Q: What does dielectric-dependent range-separated hybrid r²SCAN give for substitutional Y–S vacancy complex, with Y at the Mo site, in freestanding monolayer 2H-MoS2?
A: The upper limit of the stable charge-state range is 1 e and the most negative thermodynamically stable charge is -2 e.

Q: What does HSE06 give for a substitutional H impurity at the O site in tetragonal lead titanate [No. 99] (at the 1b Wyckoff position with 1 Ti nearest neighbours, average distance 1.76 Å) (remark: a further charge may be stable; this method missed its lab check)?
A: The max. stable charge state q is 1 e and the minimum stable charge q_min is 0.00 e.

Task: estimate the r²SCAN with HSE06 band edges result for Sn on P's site in zinc-blende AlP [F-43m] (remark: a charge may not be stable; this method missed its lab check).
Answer: max. stable charge state q 2 e

Task: estimate the DD-RSH-CAM result for N in an interstitial position in ferroelectric orthorhombic hafnium oxide (remark: a lower state may be missing; a further charge may be stable; this method missed its lab check).
Answer: max. stable charge state q 3 e and minimum stable charge q_min -3 e

Task: estimate the r²SCAN with HSE06 band edges result for a substitutional Y impurity at the Li site in ferroelectric lithium niobate [No. 161] (remark: a further charge may be stable).
Answer: max. stable charge state q 2 e and minimum stable charge q_min 1 e

Q: What does HSE06 give for Cl on O's site in ZrO2 [Pca21] (on the 4a site with 3 Zr + 1 O neighbours at a mean 2.23 Å) (remark: the carriers may be the host's own; a further charge may be stable; this method missed its lab check)?
A: The max. stable charge state q is 1 e and the minimum stable charge q_min is -1 e.

Task: estimate the HSE06 result for As in an interstitial position in tetragonal barium titanate (remark: the perfect host is probably unstable at 0 K; a lower state may be missing; this method missed its lab check).
Answer: max. stable charge state q 5 e and minimum stable charge q_min -1 e

Q: What does DD-RSH-CAM give for F in an interstitial position in HZO (HfZrO4) [No. 4] (ordered alloy) (remark: a lower state may be missing; the guest may have taken a host atom's site; the carriers may be the host's own; a charge may not be stable; this method missed its lab check)?
A: The max. stable charge state q is 3 e.

Q: What does r²SCAN with HSE06 band edges give for a substitutional N impurity at the C site in beta-silicon carbide (remark: a further charge may be stable; this method missed its lab check)?
A: The max. stable charge state q is 1 e and the minimum stable charge q_min is 0.00 e.

Q: What does HSE06 give for a substitutional Sn impurity at the Y site in YAG (YAG) [No. 230] (remark: this method missed its lab check)?
A: The max. stable charge state q is 1 e and the minimum stable charge q_min is -1 e.

Q: What does r²SCAN+rVV10 with HSE06 band edges give for O in an interstitial position in wurtzite cadmium sulfide (remark: a lower state may be missing)?
A: The max. stable charge state q is 1 e.

Q: What does HSE06 give for a substitutional Sb impurity at the S site in 2H-tungsten disulfide (remark: not checked against measurements)?
A: The max. stable charge state q is 0.00 e and the minimum stable charge q_min is -1 e.

Task: estimate the r²SCAN with HSE06 band edges result for Zn in an interstitial position in Al7BN8 [No. 8] (ordered alloy) (remark: a lower state may be missing; a further charge may be stable).
Answer: max. stable charge state q 2 e and minimum stable charge q_min 0.00 e

Task: estimate the r²SCAN+rVV10 with HSE06 band edges result for Ti in an interstitial position in gallium antimonide-I (remark: a lower state may be missing; a charge may not be stable; a further charge may be stable).
Answer: max. stable charge state q 2 e

Task: estimate the DD-RSH-CAM result for a substitutional B impurity at the P site in In4AsP3 [No. 215] (ordered alloy).
Answer: max. stable charge state q 0.00 e and minimum stable charge q_min -2 e

Task: estimate the DD-RSH-CAM result for a substitutional Rh impurity at the In site in cubic indium arsenide [No. 216] (remark: a lower state may be missing; this method missed its lab check).
Answer: max. stable charge state q 1 e and minimum stable charge q_min 0.00 e

Task: estimate the DD-RSH-CAM result for a substitutional Ag impurity at the La site in hexagonal lanthanum oxide [No. 164] (remark: a further charge may be stable).
Answer: max. stable charge state q 2 e and minimum stable charge q_min -4 e

Q: What does DD-RSH-CAM give for a substitutional Ce impurity at the Ge site in zinc-blende GeSi (remark: a further charge may be stable; not checked against measurements)?
A: The max. stable charge state q is 1 e and the minimum stable charge q_min is -1 e.

Q: What does DD-RSH-CAM give for interstitial Mn in GeSi3 [P-4m2] (an ordered alloy) (remark: a lower state may be missing; this method missed its lab check)?
A: The max. stable charge state q is 2 e and the minimum stable charge q_min is 0.00 e.

Task: estimate the HSE06 result for a substitutional Cl impurity at the Te site in cubic zinc telluride (remark: this method missed its lab check).
Answer: max. stable charge state q 1 e and minimum stable charge q_min -1 e

Q: What does r²SCAN with HSE06 band edges give for a substitutional S impurity at the N site in silicon carbodiimide nitride (Si2CN4) [No. 41] (at the 8b Wyckoff position with 1 C nearest neighbours, average distance 1.21 Å) (remark: this method missed its lab check)?
A: The max. stable charge state q is 1 e and the minimum stable charge q_min is -1 e.

Q: What does r²SCAN with HSE06 band edges give for Zn on In's site in bixbyite In2O3 [Ia-3] (on the 24d site with 6 O neighbours at a mean 2.19 Å) (remark: a further charge may be stable; this method missed its lab check)?
A: The max. stable charge state q is 2 e and the minimum stable charge q_min is -1 e.

Q: What does HSE06 give for a substitutional Ti impurity at the Sc site in Al7ScN8 [No. 8] (ordered alloy) (remark: this method missed its lab check)?
A: The max. stable charge state q is 1 e and the minimum stable charge q_min is -1 e.

Task: estimate the HSE06 result for a substitutional Na impurity at the W site in 2H-tungsten diselenide.
Answer: max. stable charge state q 0.00 e and minimum stable charge q_min -2 e